{"compound": "Fe2Pd2Au", "space_group": "C2/m", "method": "DFT-r2SCAN", "magnetic polarization J [T]": 1.13, "spin polarization at the Fermi level [%]": -46}
{"compound": "Y₃Cu₃Sb₄", "space_group": "I-43d, no. 220", "method": "DFT-HSE06", "theoretical lowest direct bandgap [eV]": 0.68, "theoretical fundamental gap including spin–orbit effects [eV]": 0.50, "theoretical Eg^dir (with SOC) [eV]": 0.58}
{"compound": "LaPd5Ga7", "space_group": "Imm2", "method": "DFT-r2SCAN", "number of 4s electrons per gallium atom in filled states": 1.1, "occupied Ga 4s band center relative to the Fermi level [eV]": -6.50, "number of 4p electrons per gallium atom in filled states": 2.0, "occupied Ga 4p band center relative to the Fermi level [eV]": -3.61}
{"compound": "Ra₂SrN₂", "space_group": "P-3m1, no. 164", "method": "r2SCAN+rVV10", "interband absorption onset energy [eV]": 0.36, "solar absorptance of an opaque sample [%]": 63, "T_lum (film thickness 10 nm) [%]": 57, "hyperbolic bandwidth [eV]": 0.00, "average imaginary part of the interband relative permittivity (800–2500 nm)": 7.8}